Calculated properties

RhNa<sub>4</sub>O<sub>4</sub> [I4/m] by r2SCAN meta-GGA => E<sub>f</sub> -1.37 eV per atom
CrB-type VB [Cmcm] by r2SCAN meta-GGA => net magnetic moment μ 0.00 μB per atom